First-principles data

r2SCAN+rVV10 predicts that the (0 0 1) facet of Ga2GeTe in P-4m2 has a surface energy of 0.87 J/m².

r2SCAN meta-GGA gives the (100) surface of Ta7(P2O7)8 in P-1 a surface energy of 0.67 J/m².